{"compound": "AsBiSb2U2", "space_group": "No. 115", "method": "PBEsol+SOC", "electronic density of states near the Fermi level (within about 0.4 eV) [states/eV per atom]": 1.662, "highest spin moment of any atom [Bohr magnetons]": 1.314, "maximum absolute m_orb over all atomic sites [Bohr magnetons]": 2.383}